Simulation summary

* Al at the bcc Mo Σ9 (114)[1-10] symmetric tilt GB, A = 0.84 nm² per solute: DFT (r2SCAN) (remark: not checked against measurements) energy change on moving the solute from a substitutional site in bulk Mo to the free-surface site where cleavage leaves it -1.15 eV
* cubic GaAs, carbon–hydrogen defect pair (C_As–H_i), charge 0, atom: As with 4 Ga at 2.40 to 2.48 Å, 3.5 Å from the defect: HSE06 ΔSCF on r2SCAN geometries (remark: such values missed their lab check; one k-point can split like atoms by about 0.3 eV) As 3d core-level shift relative to the perfect crystal 0.20 eV
* gas-phase dissociative electron attachment e⁻ + SiEt(NMe2) → SiEt⁻ + NMe2: PBE0-D3(BJ)//ωB97X-D3(BJ) (remark: not checked against measurements) thermochemical threshold Eth(0 K) 2.88 eV
* addition MoO2Cl2(g) + CH3OH(g) → MoO(CH3O)(OH)Cl2(g): transition-state theory with Eckart tunneling on CCSD(T)//ωB97X-D3(BJ) (remark: not checked against measurements; may be far slower at low pressure; its basis overbinds saddles with such heavy atoms, so the barrier is probably too low) log10 of the high-pressure-limit rate constant (cm³ molecule⁻¹ s⁻¹) at 100 °C -24.4, log10 of the high-pressure-limit rate constant (cm³ molecule⁻¹ s⁻¹) at 200 °C -22.4, log10 of the high-pressure-limit rate constant (cm³ molecule⁻¹ s⁻¹) at 300 °C -21.0, log10 of the high-pressure-limit rate constant (cm³ molecule⁻¹ s⁻¹) at 400 °C -20.0
* clean Co(0001), Cl atom (in Cl2MoO; bonded to Mo) of reacted MoOCl4 (split into Cl2MoO (on Co) and 2 × Cl (on Co)), surface concentration Γ = 1.19 nm⁻²: RPBE ΔSCF on r2SCAN+rVV10 geometries (remark: not checked against measurements; other products may be lower) ΔEB(Cl 2p3/2) relative to Mo-bonded Cl in MoOCl4 gas with the surface's pre-adsorption work function added -2.66 eV
* clean (0001) face of Al2O3 in the alpha phase, O atom (in C3H5O2; bonded to C; accepting an H bond from O) of reacted EtCOOH (split into C3H5O2 (on Al) and H (on O)), surface concentration Γ = 0.73 nm⁻²: HSE06 ΔSCF on r2SCAN+rVV10 geometries (remark: not checked against measurements; other products may be lower) core-level O 1s binding-energy shift (relative to O bonded to C in gaseous EtCOOH) -1.08 eV
* gas-phase reaction Si(vinyl)F3 → SiF3 + vinyl: a collision-limit estimate on ωB97M(2)//PBE0-D3(BJ) (remark: not checked against measurements) log10 of an upper bound on the high-pressure rate constant in s⁻¹ at 200 °C -31.1, log10 of an upper bound on the high-pressure rate constant in s⁻¹ at 300 °C -22.4, log10 of an upper bound on the high-pressure rate constant in s⁻¹ at 400 °C -16.2
* gaseous ZnEt(NCO), name: ethyl(isocyanato)zinc: CCSD(T)//ωB97X-D3(BJ) (remark: not checked against measurements; an electronic state is unsure) IP_vert 10.43 eV
* HfO2:Ce in the polar orthorhombic phase at 6.25% cation substitution, the dopants filling adjacent (010) cation planes in turn, zero stress, Hf30Ce2O64 supercell, single domain, axis 1 ∥ long axis, axis 3 ∥ P (fluorite reference): hybrid DFT (HSE06) (remark: not checked against measurements) piezoelectric modulus d33 -2.0 pm/V, piezoelectric modulus d31 -3.9 pm/V, piezoelectric modulus d32 -1.5 pm/V, piezoelectric modulus d15 -3.3 pm/V, piezoelectric modulus d24 5.6 pm/V, piezoelectric strain coefficient d33,f of a laterally clamped film, along c -3.56 pm/V
* interstitial O2 in an amorphous In–Ga–Zn oxide with atomic ratio In:Ga:Zn = 1:1:4, at the edge of a void, where it stays an S = 1 O2 molecule at net charge 0, neither O attached to a metal, electron chemical potential at the CBM, O2 gas reservoir: DD-PBE0 (remark: a learned potential made the glass; not checked against measurements, and a related check on crystals missed; without dispersion; one site in one model) ΔEf (charge 0) 0.50 eV, ΔEf (charge -1) -0.69 eV, ΔEf (charge -2) -1.34 eV
* hexagonal VSi2 (P6_222), off-center substitutional Cl at the V site: RPBE (remark: not checked against measurements) formation energy above that of the most favorable Cl site, at the V-rich extreme where the formation energy of a native defect falls to zero 3.88 eV, formation energy above that of the most favorable Cl site, at the Si-rich extreme where the formation energy of a native defect falls to zero 0.00 eV, formation energy above that of the most favorable Cl site, for chemical potentials at the middle of their allowed range 1.45 eV
* the gas-phase dissociative ionization e⁻ + SnH3(OiPr) → SnH2(OiPr)⁺ + H + 2 e⁻: ωB97M-V//ωB97X-D3(BJ) (remark: not checked against measurements) thermochemical threshold Eth(0 K) 10.24 eV
* Au on Pt's site in free-standing monolayer 1T-PtSe2: hybrid DFT (HSE06) (remark: a hybrid suits the metal reservoir poorly; not checked against measurements) formation energy when neutral (from fcc Au and fcc Pt) 2.36 eV
* cubic MgO (Fm-3m), primary knock-on magnesium atom, single 56.3 eV recoil event, 6 O nearest neighbours, 184-atom supercell at 0 K, initial velocity ~3° from [211] and 37° from the vector to one of those neighbours, aimed to miss the O atom 3.5 Å ahead by 1.1 Å: HSE06 on r2SCAN geometries (remark: not checked against measurements) stored defect energy after relaxation 9.67 eV
* Mg_5 cluster on the clean distorted cubic TaN(100) surface, not reacted with the substrate: RPBE (remark: the same calculation in r2SCAN+rVV10 missed its lab check; a larger cell may hold a lower, longer shape; a soft, vacancy-free slab, unlike the real crystal) energy of the heaped or upright form less the flat-lying form 0.33 eV
* H-passivated Si(001)-(2×1), reaction SiCl4(g) + H* → SiCl3* + HCl(g) (exchange with a surface group; the two bonds swap partners) at a surface Ge atom next to Ge, surface supercell of 2.36 nm²: r2SCAN+rVV10 zero-point vibrational contribution to ΔE_ads in the pre-reaction state 0.01 eV, change in the reaction energy on including ZPE, for separated reactants going to separated products -0.04 eV
* H-saturated Si(100)-(2×1) dimer surface, one H per dimer atom, reaction Si-H* + AlMe3 → Si-AlMe2* + CH4 (ligand exchange on a hydrogen-ended surface), surface supercell of 1.18 nm²: rev-vdW-DF2//r2SCAN+rVV10 (remark: not checked against measurements) barrier height referenced to the adsorbed state 0.90 eV, energy of the transition state above the separated reactants 0.43 eV, Ea,rev (from adsorbed products) 1.31 eV, overall energy barrier including desorption (largest rise from any state to a later one) 0.90 eV
* clean W(110), reaction AlMe3 → C3H8Al* + H* (by C-H scission; AlMe3 = trimethylaluminium) at a full inhibitor layer of butanethiol (bound by BuSH → C4H9* + S* + ½ H2; 2.7 per nm²), supercell area of 1.48 nm²: r2SCAN+rVV10 (remark: the inhibitors move aside, over an unknown barrier) reacting C–H bond distance at the saddle point 1.39 Å, reacting H–W bond distance at the saddle point 2.02 Å, reacting C–W bond distance at the saddle point 2.64 Å
* AlCl3 adsorbed on amorphous SiO2 (F: 4.1 nm⁻²), molecular adsorbate, areal density 0.69 nm⁻²: r2SCAN+rVV10 (remark: not checked against measurements; one small patch, and a learned potential made the glass; counts from the monomer, though the vapour can be largely dimers; the surface is metastable, as it has a lower form) adsorbate binding energy Eb (more negative = stronger binding) -0.89 eV
* clean Cu(110), reaction SiMe3(NMe2) → C5H14NSi* + H* (by C-H scission; SiMe3(NMe2) = (dimethylamino)trimethylsilane), supercell area of 1.08 nm²: r2SCAN+rVV10 C–H separation at the saddle point for the bond that breaks 1.67 Å, lower limit on the imaginary-mode wavenumber at the TS 947 1/cm, ZPE contribution to the energy of the transition state measured from the separated reactants -0.15 eV
* amorphous HfO2 surface bearing 6.7 OH groups per nm², reaction [C6H5S]* + HfCp(NMe2)3 → NMe2* + [C6H5S]Hf(C5H5)(NMe2)2 (HfCp(NMe2)3 = (cyclopentadienyl)tris(dimethylamido)hafnium) at a full inhibitor layer of benzenethiol (bound by PhSH + OH* → C6H5S* + H2O; 4.2 per nm²), less one molecule per cell,, supercell area of 1.19 nm²: r2SCAN+rVV10 (remark: not checked against measurements; one patch of a glass that a learned potential made) ΔE_rxn (separated reactants → adsorbed products) -0.61 eV, overall energy change of reaction from isolated reactants to isolated products -0.04 eV
* rutile (TiO2), iron-on-titanium substitution (FeTi), charge +1, spin 3/2, about C2v symmetry, nucleus: Ti with 6 O at 1.92 to 2.02 Å, 2.94 Å from the atom with the most spin, mean of 2 alike: PBEsol on HSE06 geometries (remark: this charge is never the stable one; the ground state is unsure) local spin population from Voronoi analysis 0.006 electrons
* threefold-coordinated (sp²) amorphous BN, reaction B-N + H2 → B-H + H-N of one molecule with one B-N bond, scission of a representative 1.44 Å bond, with 3 N around the attacked boron and 3 B around the leaving nitrogen, whose other bonds lie 110° and 119° from it: transition-state theory on r2SCAN+rVV10 (remark: not checked against measurements; the glass is a bond-switching model; other bonds change too; no tunnelling or back reaction) log10 of the pre-exponential factor in s⁻¹ at 25 °C, including the zero-point contribution 10.5, lg k at 400 °C (rate constant k in s⁻¹, reactant molecule already beside the bond) -4.3, log10 of the reaction rate per bond in s⁻¹ at 400 °C, in equilibrium with the gas at 1 bar -9.1, log10 of the pre-exponential factor in s⁻¹ at 400 °C, including the zero-point contribution 10.8, lg k at 900 °C (rate constant k in s⁻¹, reactant molecule already beside the bond) 2.1, log10 of the reaction rate per bond in s⁻¹ at 900 °C, in equilibrium with the gas at 1 bar -2.5
* amorphous InGaZnO4 of low density (5.53 g/cm³), Ga atom (neighbours O at 1.88, 1.90, 1.93 and 1.99 Å; H at 1.67 Å; nearest metal Zn at 2.93 Å; 1.67 Å from the defect) at interstitial H (charge -1; as H on metal; nearest metals Ga at 1.7 Å, Ga at 2.0 Å, Zn at 2.9 Å, Ga at 2.9 Å and Ga at 3.4 Å): HSE06 ΔSCF on r2SCAN geometries (remark: not checked against measurements; a learned potential made the glass; usually not the lowest form at this charge; includes a lasting rearrangement of the glass; without the cell's charged background, about 0.2 eV higher per unit of positive charge) Ga 2p chemical shift in binding energy, referenced to the average of all Ga sites in the defect-free film -0.24 eV